Calculated properties

Compound; System; Theory; Remark; ²⁷Al Fermi contact coupling A_iso [MHz]; ²⁷Al anisotropic hyperfine constant b (A∥ = a + 2b) [MHz]
alpha-aluminum(III) oxide; vacancy on the Al sublattice (VAl), charge 0, spin 3/2, about C3 symmetry, nucleus: Al with 6 O at 1.84 to 1.99 Å, 1.87 Å from the atom with the most spin, mean of 3 alike; r²SCAN on HSE06 geometries; "the ground state is unsure; the isotropic part lacks core polarization"; -6.46; 0.35